Calculations on HoFe4Al8 (I4/mmm, No. 139) with DFT-r2SCAN yield a bulk modulus B of 120 GPa.

Calculations on PdPtS2 (Pmna, No. 53) with DFT-r2SCAN yield a stiffness coefficient c11 of 284 GPa, a stiffness coefficient c12 of 113 GPa, a stiffness coefficient c13 of 113 GPa, a stiffness coefficient c22 of 129 GPa, a stiffness coefficient c23 of 107 GPa and a stiffness coefficient c33 of 127 GPa.

With DFT-r2SCAN, we obtain for Ca2MgZn2 (Immm, No. 71) a zinc 3d occupation number per atom of 10 and a centroid of the occupied Zn 3d PDOS (E_F = 0) of -7.37 eV.

Calculations on AlSiPS (P3m1, No. 156) with r²SCAN+rVV10 shifted to the HSE06 gap yield a long-wavelength index of refraction of 2.64, a high-frequency dielectric constant of 6.97, a n at 589 nm of 2.84, an optical anisotropy Δn in the long-wavelength limit of 0.235, an optical birefringence at 589 nm of 0.286 and a threshold energy for direct absorption of 1 per micrometer of 2.76 eV.

With r²SCAN shifted to the HSE06 gap, we obtain for Cu2(PO4)F (C2/c, No. 15) a long-wavelength index of refraction of 1.81, a high-frequency dielectric constant of 3.27, a n at 589 nm of 1.85, an optical anisotropy Δn in the long-wavelength limit of 0.042, an optical birefringence at 589 nm of 0.050 and an Abbe number (ν_d) of 24.

Calculations on MgS (P6_3/m, No. 176) with r²SCAN+rVV10 yield a calculated direct band gap of 4.12 eV.

Calculations on Ru2CrAl (P4/mmm) with DFT-r2SCAN yield an imaginary part of the interband dielectric function at 0.5 eV of 52, an imaginary part of the interband dielectric function at 0.75 eV of 31, an imaginary part of the interband dielectric function at 1 eV of 24, an imaginary part of the interband dielectric function at 1.25 eV of 27, an imaginary part of the interband dielectric function at 1.5 eV of 29 and an imaginary part of the interband dielectric function at 2 eV of 44.

Calculations on ScZr5C6 (C2/m, No. 12) with DFT-r2SCAN yield an imaginary part of the interband dielectric function at 0.5 eV of 27, an imaginary part of the interband dielectric function at 0.75 eV of 29, an imaginary part of the interband dielectric function at 1 eV of 27, an imaginary part of the interband dielectric function at 1.25 eV of 24, an imaginary part of the interband dielectric function at 1.5 eV of 17 and an imaginary part of the interband dielectric function at 2 eV of 13.

With DFT-r2SCAN, we obtain for Y2VGa6 (P-3m1, No. 164) a d_NN(V–Ga) of 2.61 angstrom and a d_NN(Y–Ga) of 3.09 angstrom.

Calculations on NaAg(CO3)2 (R-3, No. 148) with DFT-r2SCAN yield an electron effective mass of 7.60 m₀.

Calculations on Cu2HfTeSe2 (C2/m) with DFT-r2SCAN yield a calculated E_gap of 0.30 eV.

Calculations on Ca3Ga2Sn4 (C2/m) with DFT-r2SCAN yield a stiffness coefficient c11 of 52.7 GPa, a stiffness coefficient c12 of 42.7 GPa, a stiffness coefficient c13 of 26.3 GPa, a stiffness coefficient c22 of 88.4 GPa, a stiffness coefficient c23 of 26.7 GPa and a stiffness coefficient c33 of 73.7 GPa.